1. 3C-SiC, substitutional Ta impurity at the Si site (TaSi), charge state +1, free-carrier scattering neglected: HSE06 (partly with r2SCAN force constants) + T-matrix and Boltzmann transport (remark: the same calculation in r2SCAN missed its lab check on dopants that give free carriers; the defect's scattering is probably a little low; rough, as it's largely extrapolated to long waves; from a small supercell, whose images affect the defect strongly) lattice thermal conductivity (LTC) with 1 × 10^21 defects/cm^3 at T = 300 K 47.1 W m⁻¹ K⁻¹
2. AlN, substitutional Sc impurity at the Al site (ScAl), direction-averaged, at a neutral defect density of 1e20 cm^-3: r2SCAN + T-matrix and Boltzmann transport (remark: this method missed its lab check) κph at 300 K for a 20 nm phonon-boundary scattering length 31.5 W m⁻¹ K⁻¹, κph at 300 K for a 100 nm phonon-boundary scattering length 70.4 W m⁻¹ K⁻¹, κph at 300 K for a 1000 nm phonon-boundary scattering length 125 W m⁻¹ K⁻¹
3. β-Si3N4 (P63/m), substitutional Au impurity at the Si site (AuSi), defect charge -3, Au in a relaxed off-site position, scattering by free carriers excluded, 1e20 defects per cm³, mean over crystal directions: PBEsol (partly with r2SCAN force constants) + T-matrix and Boltzmann transport (remark: the same calculation in r2SCAN missed its lab check on dopants that give free carriers; the defect's scattering is probably a little low; this method makes the pure crystal's conductivity far too high) κph at 300 K for a 20 nm phonon-boundary scattering length 13.0 W m⁻¹ K⁻¹, κph at 300 K for a 100 nm phonon-boundary scattering length 19.5 W m⁻¹ K⁻¹, κph at 300 K for a 1000 nm phonon-boundary scattering length 24.7 W m⁻¹ K⁻¹
4. zinc-blende BP (F-43m), substitutional W impurity at the B site (WB), defect charge +1, spin moment 2 μB, phonon-electron scattering not included: HSE06 (partly with r2SCAN force constants) + T-matrix and Boltzmann transport (remark: the same calculation in r2SCAN missed its lab check on dopants that give free carriers; leaves out scattering by the defect's spin or reorientation; from a small supercell, whose images affect the defect strongly) phonon thermal conductivity at 300 K and a defect density of 1 × 10¹⁷ cm⁻³ 527 W m⁻¹ K⁻¹, lattice component of the thermal conductivity at 300 K with 1 × 10¹⁸ defects per cm³ 484 W m⁻¹ K⁻¹, lattice thermal conductivity at 300 K for a defect concentration of 1 × 10¹⁹ cm⁻³ 325 W m⁻¹ K⁻¹, lattice thermal conductivity at 300 K for a defect concentration of 1 × 10²⁰ cm⁻³ 113 W m⁻¹ K⁻¹
5. ZnInGaO4 (R3m), indium vacancies, ordered host, 1×10²⁰ defects per cm³ in charge state -3, excluding free-carrier scattering: PBEsol (partly with r2SCAN force constants) + T-matrix and Boltzmann transport (remark: the same calculation in r2SCAN missed its lab check on dopants that give free carriers; the defect's scattering is probably a little low; the real, disordered material conducts heat much less well; a lower structure may have been missed; this charge state may not be the stable one) κL (⊥ c, 300 K) 16.4 W m⁻¹ K⁻¹, c-axis lattice thermal conductivity κL at 300 K 14.0 W m⁻¹ K⁻¹
6. alpha-Ga2O3, substitutional Al impurity at the Ga site (AlGa), direction-averaged, at a neutral defect density of 1e20 cm^-3: PBEsol (partly with r2SCAN force constants) + T-matrix and Boltzmann transport (remark: the same calculation in r2SCAN missed its lab check) κph at 300 K for a 20 nm phonon-boundary scattering length 5.55 W m⁻¹ K⁻¹, κph at 300 K for a 100 nm phonon-boundary scattering length 8.55 W m⁻¹ K⁻¹, κph at 300 K for a 1000 nm phonon-boundary scattering length 12.5 W m⁻¹ K⁻¹
7. bixbyite In2O3 (Ia-3), As at an interstitial site (As_i), q = +3, defect density 1×10²⁰ cm⁻³, without phonon-carrier scattering: PBEsol (partly with r2SCAN force constants) + T-matrix and Boltzmann transport (remark: the same calculation in r2SCAN missed its lab check on dopants that give free carriers; the defect's scattering is probably a little low; rough, as an atom is too loosely held to be harmonic) LTC at 300 K with the defect modelled as massless and altering only the interatomic force constants 5.14 W m⁻¹ K⁻¹
8. C (Fd-3m), Te substitutional (TeC), charge state -1, 1 unpaired electron, off-center Te, free-carrier scattering neglected: PBEsol (partly with r2SCAN force constants) + T-matrix and Boltzmann transport (remark: the same calculation in r2SCAN missed its lab check on dopants that give free carriers; leaves out scattering by the defect's spin or reorientation; rough, as it's largely extrapolated to long waves; from a small supercell, whose images affect the defect strongly) lattice thermal conductivity (LTC) with 1 × 10^21 defects/cm^3 at T = 300 K 85.8 W m⁻¹ K⁻¹
9. MgO, substitutional vanadium impurity at the Mg site, 1×10^20 uncharged defects per cm³, each with 3 unpaired electrons: HSE06 (partly with r2SCAN force constants) + T-matrix and Boltzmann transport (remark: the same calculation in r2SCAN missed its lab check; leaves out scattering by the defect's spin or reorientation) κph at 300 K for a 20 nm phonon-boundary scattering length 18.6 W m⁻¹ K⁻¹, κph at 300 K for a 100 nm phonon-boundary scattering length 30.1 W m⁻¹ K⁻¹, κph at 300 K for a 1000 nm phonon-boundary scattering length 40.9 W m⁻¹ K⁻¹
10. alpha-Al2O3, substitutional Cu impurity at the Al site (CuAl), defect charge -2, Cu in a relaxed off-site position, scattering by free carriers excluded, 1e20 defects per cm³, mean over crystal directions: r2SCAN + T-matrix and Boltzmann transport (remark: this method missed its lab check on dopants that give free carriers; the defect's scattering is probably a little low; may not be converged in the phonon mesh) lattice thermal conductivity κL at 300 K including only the force-constant perturbation of the defect 30.8 W m⁻¹ K⁻¹
11. zinc-blende GeSi (F-43m), Be on Ge's site, ordered model, charge -2, no free-carrier scattering, 1e20 defects/cm³: PBEsol (partly with r2SCAN force constants) + T-matrix and Boltzmann transport (remark: the same calculation in r2SCAN missed its lab check on dopants that give free carriers; from a small supercell, whose images affect the defect strongly; the real, disordered material conducts heat much less well) κph at 300 K for a 20 nm phonon-boundary scattering length 7.86 W m⁻¹ K⁻¹, κph at 300 K for a 100 nm phonon-boundary scattering length 17.7 W m⁻¹ K⁻¹, κph at 300 K for a 1000 nm phonon-boundary scattering length 37.7 W m⁻¹ K⁻¹